Task: estimate the ωB97M-V/SMD//B3LYP-D4 result for the second transition state in the aqueous cleavage of the Ga-As bond of GaCl2(H2O)-AsH2 (a cluster model of GaAs) by HBr (3 further explicit waters, etchant at 1 mol/L, its parts already together, a path on which the metal first binds the new group; at this point: Ga-Br forms).
Answer: Ga-As Wiberg bond order (bond to the leaving group) 0.69, intrinsic atomic orbital charge on the central Ga 0.73 e, intrinsic atomic orbital charge on the leaving As 0.41 e and Ga-Br Wiberg bond order (forming bond) 0.51

Q: What does ωB97M-V/SMD//B3LYP-D4 give for the second intermediate species formed as H2SO4 splits the gallium–arsenic bond of Ga(OH)2(H2O)-AsH2 (a cluster mimicking GaAs) in aqueous solution (3 further explicit waters, etchant at 1 mol/L, its parts already together, a path on which the metal first binds the new group; at this point: with the bond whole and a new group other than water on the metal)?
A: The Ga-As Wiberg bond order (bond to the leaving group) is 0.58, the intrinsic atomic orbital charge on the central Ga is 1.15 e and the intrinsic atomic orbital charge on the leaving As is 0.36 e.

Task: estimate the ωB97M-V/SMD//B3LYP-D4 result for the first transition state in the aqueous cleavage of the Ga-As bond of Ga(OH)2(H2O)-AsH2 (a cluster model of GaAs) by acetic acid (3 further explicit waters, etchant at 1 mol/L, a path on which the metal first binds the new group; at this point: 3 H transfers).
Answer: Ga-As Wiberg bond order (bond to the leaving group) 0.78, intrinsic atomic orbital charge on the central Ga 1.15 e and intrinsic atomic orbital charge on the leaving As 0.09 e

Q: What does ωB97M-V/SMD//B3LYP-D4 give for the second transition state in the aqueous oxidation of the Ga-As bond of Ga(OH)2(H2O)-AsH2 (a cluster model of GaAs) by H2O2 with H3O⁺ (3 further explicit waters, etchant at 1 mol/L, its parts already together, multistep oxidation; at this point: 2 H transfers)?
A: The Ga-As Wiberg bond order (bond to the leaving group) is 0.76, the intrinsic atomic orbital charge on the central Ga is 1.19 e and the intrinsic atomic orbital charge on the leaving As is 0.89 e.

Task: estimate the ωB97M-V/SMD//B3LYP-D4 result for the fourth transition state in the aqueous oxidation of the Ga-As bond of GaCl2(H2O)-AsH2 (a cluster model of GaAs) by Br2 (3 further explicit waters, etchant at 1 mol/L, multistep oxidation; at this point: Ga-Br forms and As-Br breaks).
Answer: Ga-As Wiberg bond order (bond to the leaving group) 0.65, intrinsic atomic orbital charge on the central Ga 0.76 e, intrinsic atomic orbital charge on the leaving As 0.76 e and Ga-Br Wiberg bond order (forming bond) 0.39

Q: What does ωB97M-V/SMD//B3LYP-D4 give for the second transition state of water attack on the GaAs model cluster Ga(OH)2(H2O)-AsH2 in aqueous solution (Ga–As cleavage pathway) (1 further explicit water, in pure water, hydrolysis; at this point: Ga-O forms and Ga-As breaks)?
A: The Ga-As Wiberg bond order (bond to the leaving group) is 0.42, the intrinsic atomic orbital charge on the central Ga is 1.23 e, the intrinsic atomic orbital charge on the leaving As is 0.28 e and the Ga-O Wiberg bond order (forming bond) is 0.34.

Q: What does ωB97M-V/SMD//B3LYP-D4 give for the first saddle point along the Ga–As bond-breaking path for Ga(OH)2(H2O)-AsH2 (GaAs cluster model) + H2O in the aqueous phase (4 further explicit waters, in pure water, hydrolysis; at this point: H transfer)?
A: The Ga-As Wiberg bond order (bond to the leaving group) is 0.77, the intrinsic atomic orbital charge on the central Ga is 1.14 e and the intrinsic atomic orbital charge on the leaving As is 0.11 e.

Q: What does ωB97M-V/SMD//B3LYP-D4 give for the second intermediate species formed as HF splits the gallium–arsenic bond of GaCl2(H2O)-AsH2 (a cluster mimicking GaAs) in aqueous solution (3 further explicit waters, etchant at 1 mol/L, a path on which the metal first binds the new group; at this point: with the bond whole and a new group other than water on the metal)?
A: The Ga-As Wiberg bond order (bond to the leaving group) is 0.53, the intrinsic atomic orbital charge on the central Ga is 0.93 e, the intrinsic atomic orbital charge on the leaving As is 0.34 e and the Ga-F Wiberg bond order (new bond) is 0.48.

Task: estimate the ωB97M-V/SMD//B3LYP-D4 result for the first transition state in the aqueous cleavage of the Ga-As bond of GaCl2(H2O)-AsH2 (a cluster model of GaAs) by H3PO4 (3 further explicit waters, etchant at 1 mol/L, a path on which the metal first binds the new group; at this point: Ga-O forms).
Answer: Ga-As Wiberg bond order (bond to the leaving group) 0.97, intrinsic atomic orbital charge on the central Ga 0.73 e, intrinsic atomic orbital charge on the leaving As -0.09 e and Ga-O Wiberg bond order (forming bond) 0.22

Task: estimate the ωB97M-V/SMD//B3LYP-D4 result for the first transition state for Ga–As bond cleavage in Ga(OH)2(H2O)-AsH2 (GaAs cluster model) by HF in water (3 further explicit waters, etchant at 1 mol/L, a path on which the metal first binds the new group; at this point: Ga-F forms).
Answer: Ga-As Wiberg bond order (bond to the leaving group) 0.99, intrinsic atomic orbital charge on the central Ga 1.06 e, intrinsic atomic orbital charge on the leaving As -0.10 e and Ga-F Wiberg bond order (forming bond) 0.20

Q: What does ωB97M-V/SMD//B3LYP-D4 give for the second transition state in the aqueous cleavage of the Ga-As bond of Ga(OH)2(H2O)-AsH2 (a cluster model of GaAs) by acetic acid (3 further explicit waters, etchant at 1 mol/L, a path on which the metal first binds the new group; at this point: Ga-O forms and H transfer)?
A: The Ga-As Wiberg bond order (bond to the leaving group) is 0.68, the intrinsic atomic orbital charge on the central Ga is 1.18 e, the intrinsic atomic orbital charge on the leaving As is 0.40 e and the Ga-O Wiberg bond order (forming bond) is 0.07.

Task: estimate the ωB97M-V/SMD//B3LYP-D4 result for the second intermediate species formed as HBr splits the gallium–arsenic bond of GaCl2(H2O)-AsH2 (a cluster mimicking GaAs) in aqueous solution (3 further explicit waters, etchant at 1 mol/L, its parts already together, a path on which the metal first binds the new group; at this point: with the bond whole and a new group other than water on the metal).
Answer: Ga-As Wiberg bond order (bond to the leaving group) 0.74, intrinsic atomic orbital charge on the central Ga 0.63 e, intrinsic atomic orbital charge on the leaving As 0.45 e and Ga-Br Wiberg bond order (new bond) 0.89

Task: estimate the ωB97M-V/SMD//B3LYP-D4 result for the first intermediate in the cleavage of the Ga–As bond of the GaAs cluster model GaCl2(H2O)-AsH2 by HF in aqueous solution (3 further explicit waters, etchant at 1 mol/L, a path on which the metal first binds the new group; at this point: with the bond whole and a new group other than water on the metal).
Answer: Ga-As Wiberg bond order (bond to the leaving group) 0.95, intrinsic atomic orbital charge on the central Ga 0.79 e, intrinsic atomic orbital charge on the leaving As -0.10 e and Ga-F Wiberg bond order (new bond) 0.46

Q: What does ωB97M-V/SMD//B3LYP-D4 give for the second intermediate species formed as H3PO4 splits the gallium–arsenic bond of Ga(OH)2(H2O)-AsH2 (a cluster mimicking GaAs) in aqueous solution (1 further explicit water, etchant at 1 mol/L, a path on which the metal first binds the new group; at this point: with the bond whole and a new group other than water on the metal)?
A: The Ga-As Wiberg bond order (bond to the leaving group) is 0.74, the intrinsic atomic orbital charge on the central Ga is 1.21 e and the intrinsic atomic orbital charge on the leaving As is 0.43 e.

Q: What does ωB97M-V/SMD//B3LYP-D4 give for the first transition state for Ga–As bond cleavage in Ga(OH)2(H2O)-AsH2 (GaAs cluster model) by H3PO4 in water (no further explicit waters, etchant at 1 mol/L, a path on which the metal first binds the new group; at this point: Ga-O forms)?
A: The Ga-As Wiberg bond order (bond to the leaving group) is 1.01, the intrinsic atomic orbital charge on the central Ga is 1.06 e, the intrinsic atomic orbital charge on the leaving As is -0.06 e and the Ga-O Wiberg bond order (forming bond) is 0.12.

Q: What does ωB97M-V/SMD//B3LYP-D4 give for the first intermediate in the cleavage of the Ga–As bond of the GaAs cluster model Ga(OH)2(H2O)-AsH2 by HBr in aqueous solution (3 further explicit waters, etchant at 1 mol/L, its parts already together, a path on which the metal first binds the new group; at this point: with the bond whole and a new group other than water on the metal)?
A: The Ga-As Wiberg bond order (bond to the leaving group) is 0.97, the intrinsic atomic orbital charge on the central Ga is 0.85 e, the intrinsic atomic orbital charge on the leaving As is -0.10 e and the Ga-Br Wiberg bond order (new bond) is 0.84.

Q: What does ωB97M-V/SMD//B3LYP-D4 give for the second transition state in the aqueous cleavage of the Ga-As bond of Ga(OH)2(H2O)-AsH2 (a cluster model of GaAs) by HF (3 further explicit waters, etchant at 1 mol/L, a path on which the metal first binds the new group; at this point: H transfer)?
A: The Ga-As Wiberg bond order (bond to the leaving group) is 0.80, the intrinsic atomic orbital charge on the central Ga is 1.19 e and the intrinsic atomic orbital charge on the leaving As is 0.13 e.

Task: estimate the ωB97M-V/SMD//B3LYP-D4 result for the first transition state for Ga–As bond cleavage in Ga(OH)2(H2O)-AsH2 (GaAs cluster model) by HCl in water (3 further explicit waters, etchant at 1 mol/L, its parts already together, direct path with no adduct; at this point: H transfer).
Answer: Ga-As Wiberg bond order (bond to the leaving group) 0.84, intrinsic atomic orbital charge on the central Ga 1.14 e and intrinsic atomic orbital charge on the leaving As 0.00 e

Task: estimate the ωB97M-V/SMD//B3LYP-D4 result for the fifth transition state in the aqueous oxidation of the Ga-As bond of GaCl2(H2O)-AsH2 (a cluster model of GaAs) by Br2 (3 further explicit waters, etchant at 1 mol/L, multistep oxidation; at this point: H transfer).
Answer: Ga-As Wiberg bond order (bond to the leaving group) 0.60, intrinsic atomic orbital charge on the central Ga 0.71 e and intrinsic atomic orbital charge on the leaving As 0.79 e